DFT-HSE06 gives CdZrF6 (space group R-3) a calculated band-gap energy of 8.21 eV.
DFT-HSE06 predicts that Cu2Au3Ge (space group Cmmm) (on the lattice of Cu2Au3Sn) has a calculated band-gap energy of 0.00 eV.
DFT-r2SCAN predicts that La4PtSe3 (space group Cmmm) (+1% strain along the [010] axis, no transverse cell relaxation) has a calculated band-gap energy of 0.00 eV.
DFT-PBEsol predicts that Pb2HfZrO6 (space group P4/mmm) has a calculated band-gap energy of 2.36 eV.
HSE12 predicts that BaGeAs2O8 (space group C2/m) ((001) plane strained biaxially by -1.6%) has a calculated band-gap energy of 5.68 eV.
AM05 gives IrPtNi2Al4 (space group R-3m) a calculated band-gap energy of 0.00 eV.
DFT-HSE06 gives InAl3P4 (space group Amm2) ((100) plane strained biaxially by -1%) a calculated band-gap energy of 2.19 eV.
DFT-HSE06 predicts that Be2ZnCd2SSe4 (space group Cc) (P1 order with 58% unlike pairs) has a calculated band-gap energy of 2.64 eV.